Simulation summary

Task: estimate the HSE06+SOC result for holes in CuAu-ordered GaAlN2 (space group P-4m2).
Answer: maximum PF/τ at room temperature 24 ×10¹⁰ W/(m K² s), maximum PF/τ at 600 K 69 ×10¹⁰ W/(m K² s) and maximum PF/τ at 900 K 110 ×10¹⁰ W/(m K² s)

Task: estimate the r2SCAN+SOC result for p-type carriers in GaInCu2Se4 (space group No. 82) (remark: The undoped crystal's own electrons and holes change the coefficient by 10 μV/K or more up to 10¹⁹ per cm³ at 600 K and up to 10²⁰ at 900 K, and the second set's often at heavier doping and lower temperature too. Those values, of which some even have their sign reversed, hang on the gap, and on giving electrons and holes the same relaxation time. r2SCAN usually makes a gap too narrow. HSE06 gives these bands a gap of 1.03 eV).
Answer: maximum PF/τ at room temperature 15 ×10¹⁰ W/(m K² s), maximum PF/τ at 600 K 42 ×10¹⁰ W/(m K² s) and maximum PF/τ at 900 K 65 ×10¹⁰ W/(m K² s)

Task: estimate the HSE06+SOC result for electrons in Ca2SeS (space group R-3m).
Answer: maximum PF/τ at room temperature 10 ×10¹⁰ W/(m K² s), maximum PF/τ at 600 K 29 ×10¹⁰ W/(m K² s) and maximum PF/τ at 900 K 53 ×10¹⁰ W/(m K² s)

Task: estimate the HSE06+SOC result for free carriers (electrons) in chalcopyrite AlGaAs2 (space group No. 122).
Answer: maximum S²σ/τ at room temperature for abs(S) ≥ 100 μV/K 12 ×10¹⁰ W/(m K² s) and maximum S²σ/τ at 600 K for abs(S) ≥ 100 μV/K 61 ×10¹⁰ W/(m K² s)